{"compound": "Co2FeSi", "space_group": "Fm-3m, No. 225", "system": "-0.5% biaxial strain in the (001) plane", "method": "MACE-MPA-0 (machine-learned potential)", "energy relative to the unstrained cell [meV/atom]": 0.258, "mean in-plane stress, positive in tension [GPa]": -0.724}
{"compound": "TiGe", "space_group": "F-43m", "measured": "TiGe (orthorhombic, Pmm2): density = 5.86 g/cm³", "method": "GGA-PBE", "density [g/cm³]": 4.011, "mean distance to the nearest neighbour [Å]": 2.530, "lattice constant a [Å]": 5.844, "mean distance from the Ti site to its 4 nearest neighbours [Å]": 2.530}
{"compound": "B2NSb", "space_group": "P-6m2", "method": "rev-vdW-DF2", "formation energy [eV/atom]": 1.6}
{"compound": "Sb2STe2", "system": "two-dimensional (2D) nanosheet, +2.25% biaxial strain in its plane", "method": "PBE+D2", "remark": "doubtful: the k-points may have missed a band edge, or a crossing of bands", "electron affinity [eV]": 5.0}